[r²SCAN with HSE06's shift] glassy Te57Ge37As6 (remark: a learned potential made the glass): optical constant n at 1550 nm = 4.819
[r²SCAN with HSE06's shift] amorphous Si70Al30 oxynitride with 70% N (remark: a learned potential made the glass): calculated Tauc gap energy E_T = 4.81 eV, optical constant n at 633 nm = 1.893
[r²SCAN with HSE06's shift] glassy Si0.71Al0.23B0.06O0.57N0.86 (remark: a learned potential made the glass): calculated Tauc gap energy E_T = 4.98 eV, optical constant n at 633 nm = 1.855
[r2SCAN] glassy ZnO-In2O3-SnO2-Al2O3 (molar ratio 67.1:16.8:13.2:3) (remark: a learned potential made the glass): zero-frequency dielectric constant = 14.8
[r2SCAN] glassy B0.51C0.29N0.15H0.05 (mass density 2.817 g cm⁻³) (remark: a learned potential made the glass): zero-frequency dielectric constant = 11.5
[r²SCAN with HSE06's shift] glassy Sb50Te32Si10P8 (remark: a learned potential made the glass): optical constant n at 1550 nm = 5.050
[r2SCAN] glassy Ge50Se36S14 (remark: a learned potential made the glass): zero-frequency dielectric constant = 20.0
[r2SCAN] glassy ZnO-WO3-GeO2 (molar ratio 67:20:13) (remark: a learned potential made the glass): zero-frequency dielectric constant = 13.5
[a learned potential] glassy S54.5Sb24Si11.5Ga10: density = 3.435 g/cm³, number density n = 36.35 atoms/nm³, mean coordination number (MCN) = 2.80
[r2SCAN] glassy GeO2-doped SiO2 (17 mol% GeO2) (remark: a learned potential made the glass): zero-frequency dielectric constant = 4.29
[HSE06] glassy Ta2O5-Al2O3-La2O3 (molar ratio 37:35:28) (remark: a learned potential made the glass): calculated E_g including tail states = 5.08 eV
[HSE06] glassy Al2O3-SiO2 (molar ratio 33.3:66.7) (remark: a learned potential made the glass): calculated E_g including tail states = 5.66 eV
[a learned potential] glassy Se47.6S20.4Ge19Ga13: density = 3.833 g/cm³, number density n = 34.45 atoms/nm³, mean coordination number (MCN) = 2.714
[r²SCAN+rVV10] amorphous Zn60W20Ge11In9 oxide (remark: a learned potential made the glass): density = 6.062 g/cm³, Young modulus = 72.7 GPa, average cation CN = 4.66, mean nearest-neighbour bond distance = 1.958 Å, formation energy = -1.84 eV/atom
[r²SCAN+rVV10] glassy Te69Se26Ge5 (remark: a learned potential made the glass): density = 5.395 g/cm³, Young modulus = 19.5 GPa, average CN = 2.27, mean nearest-neighbour bond distance = 2.695 Å, formation energy = 0.0706 eV/atom
[r²SCAN+rVV10] amorphous Ta31Nb30Ti28Hf11 oxide (remark: a learned potential made the glass): density = 5.851 g/cm³, Young modulus = 92.4 GPa, average cation CN = 5.69, mean nearest-neighbour bond distance = 1.971 Å, formation energy = -3.10 eV/atom
[r2SCAN] melt-quenched amorphous Co85Zr15 (remark: a learned potential made the glass): density = 8.448 g/cm³, average CN = 12.5, mean nearest-neighbour bond distance = 2.607 Å, formation energy = -0.0131 eV/atom
[r²SCAN+rVV10] glassy SiO2-B2O3-K2O-P2O5 (molar ratio 66.7:14.7:13.3:5.3) (remark: a learned potential made the glass): density = 2.191 g/cm³, Young modulus = 39.5 GPa, average cation CN = 4.32, mean nearest-neighbour bond distance = 1.947 Å, formation energy = -2.75 eV/atom
[r²SCAN+rVV10] glassy Se55Ge25Sb20 (remark: a learned potential made the glass): density = 4.856 g/cm³, Young modulus = 21.5 GPa, average CN = 2.75, mean nearest-neighbour bond distance = 2.523 Å, formation energy = -0.155 eV/atom
[r2SCAN] glassy SiO2-K2O-P2O5 (molar ratio 66.7:16.7:16.7) (remark: a learned potential made the glass): zero-frequency dielectric constant = 5.07
[r2SCAN] glassy Te49Ge31Se20 (remark: a learned potential made the glass): zero-frequency dielectric constant = 18.9
[r²SCAN with HSE06's shift] amorphous Hf56Si35Al9 oxynitride with 50% N (remark: a learned potential made the glass): calculated Tauc gap energy E_T = 3.76 eV, optical constant n at 633 nm = 2.188
[r2SCAN] amorphous In90Mg10 oxide (remark: a learned potential made the glass): zero-frequency dielectric constant = 15.2
[r²SCAN with HSE06's shift] amorphous Zn66W20Ge14 oxide (remark: a learned potential made the glass): optical constant n at 633 nm = 1.952
[r²SCAN+D3] amorphous Ge35Ga15Si10S40 (remark: a learned potential made the glass): formation energy = -0.246 eV/atom
[r2SCAN] amorphous Si92B8 oxynitride with 18% N (remark: a learned potential made the glass): zero-frequency dielectric constant = 4.43
[r²SCAN with HSE06's shift] glassy SiO0.27N1.15 (remark: a learned potential made the glass): calculated Tauc gap energy E_T = 4.62 eV, optical constant n at 633 nm = 1.961
[r2SCAN] glassy Al2O3-Y2O3-SiO2-TiO2 (molar ratio 32.8:29.1:26.7:11.3) (remark: a learned potential made the glass): calculated E_g including tail states = 3.67 eV
[r2SCAN] amorphous Zn67Ge28Al5 oxide (remark: a learned potential made the glass): zero-frequency dielectric constant = 11.8
[r²SCAN+rVV10] glassy HfO2-Ta2O5-SiO2-ZrO2 (molar ratio 46.8:17:18.7:17.5) (remark: a learned potential made the glass): density = 7.278 g/cm³, Young modulus = 115 GPa, average cation CN = 5.85, mean nearest-neighbour bond distance = 2.018 Å, formation energy = -3.36 eV/atom
[r²SCAN with HSE06's shift] amorphous Si53Al47 oxynitride with 15% N (remark: a learned potential made the glass): calculated Tauc gap energy E_T = 5.95 eV, optical constant n at 633 nm = 1.662
[r²SCAN+rVV10] glassy Si0.63Mg0.37O0.99N0.43 (remark: a learned potential made the glass): density = 2.807 g/cm³, Young modulus = 124 GPa, average cation CN = 4.28, mean nearest-neighbour bond distance = 1.835 Å, formation energy = -2.37 eV/atom